formula & space group & system & method & remark & result \\
\hline
ordered NiGe$_{0.25}$Si$_{0.75}$ & R3 & antimony substituting for germanium (Sb$_\text{Ge}$), 1 of 4 replaced & DFT (PBEsol) & - & lattice constant a 6.385 Å; lattice parameter c 8.031 Å; doped-site bond distance d$_{avg}$, averaged over the 7 nearest neighbours 2.561 Å; relative change in mean atomic volume 2.484 % \\
(001)-oriented HfTa$_{2}$C$_{3}$ surface & I4/mmm & thickness t = 6.7 Å & vdW-DF-cx & doubtful: it includes the strain energy of another functional's geometry & E$_{surf}$ 2.12 J/m^2 \\
Na$_{6}$AsPS$_{4}$Se$_{4}$ & P1 & - & DFT (PBEsol) & - & enthalpy of formation -0.78 eV atom⁻¹ \\
(10-11)-oriented LaAu$_{2}$ surface & P6/mmm & thickness t = 5.4 Å & r2SCAN meta-GGA & - & mean density of states in a window of roughly ±0.2 eV centred on E$_{F}$ 0.631 states/eV per atom \\
AlTaTe$_{4}$ & P2/m & sheet, layer number N = 1 & LDA (VWN) & doubtful: the k-mesh, or the interpolation on it, may be too coarse & mean density of states in a window of roughly ±0.2 eV centred on E$_{F}$ 0.279 states/eV per atom \\
In & I4/mmm & (001) surface, 13.6 Å film & DFT-LDA & - & mean density of states in a window of roughly ±0.2 eV centred on E$_{F}$ 0.430 states/eV per atom \\
Si3C2Ge & P21 & neutral Ge-on-Si antisite (site 2 of 3), 24-atom cell & DFT (PBE) & - & mean density of states in a window of roughly ±0.4 eV centred on E$_{F}$ 0.121 states/eV per atom \\
NaLi$_{3}$AgCl$_{3}$Br$_{2}$ & Imm2 & - & PET-MAD-S 1.6 (machine-learned potential) & - & max. Γ phonon freq. (computed cell) 330.1 cm⁻¹ \\